Compound	Case	Theory	Remark	Result
adsorbed CH2CO on Ir(100)	-	rev-vdW-DF2	-	closest C(ads)–Ir(surf) contact 2.03 Å; closest O(ads)–Ir(surf) contact 2.13 Å; d_C–H of the adsorbed species 1.09 Å; C–C bond distance in the adsorbate 1.43 Å; d_C–O of the adsorbed species 1.38 Å
trimethylchlorosilane (TMCS) on a bare (110)-oriented IrO2 substrate	not dissociated, surface concentration 0.83E14 cm-2	r2SCAN+rVV10	the thin slab distorts; at best metastable, as a reacted form is lower in r2SCAN+rVV10	shortest bond length between an C atom of the adsorbate and an Ir atom of the surface 2.45 Å; shortest bond length between an Cl atom of the adsorbate and an Ir atom of the surface 2.42 Å; shortest bond length between an H atom of the adsorbate and an Ir atom of the surface 1.90 Å; largest Si-Cl bond length change upon adsorption 0.075 Å; largest C-H bond length change upon adsorption 0.048 Å; largest Si-C bond length change upon adsorption -0.020 Å